Calculated properties

hexagonal Fe2OS (P-6m2), at 10 GPa
functional: LAK
calculated band gap: 0.00 eV

trigonal Ge5Si3 (P3m1), at 6 GPa
functional: GFN1-xTB (tight binding)
calculated band gap: 0.00 eV

monoclinic indium aluminum oxide InAl3O6 (Cm), -0.8% biaxial strain in the (001) plane
functional: r2SCAN meta-GGA
calculated band gap: 4.12 eV

Na2Mn2PAs (P4mm)
functional: DFT (PBEsol)
calculated band gap: 0.25 eV

cubic Cd4S3Se (P-43m), +2% uniaxial strain along [110]
functional: HSE06@PBE
calculated band gap: 1.62 eV

trigonal PtOS (P3m1)
functional: DFT (PBE)
calculated band gap: 0.62 eV

tetragonal Be2TeS (P-4m2)
functional: GW (G₀W₀@PBE)
calculated band gap: 2.69 eV

rhombohedral scandium aluminum nitride Sc3Al2N5 (R-3m)
functional: DFT (PBE)
calculated band gap: 0.48 eV